First-principles data

With rVV10, we obtain for Ge2 O12 Si3 Zr1 in P1, no. 1 (remark: doubtful: it includes the strain energy of another functional's geometry) an energy of mixing from GeSiO4 and ZrSiO4 in the P2 structure of -0.485 meV/atom.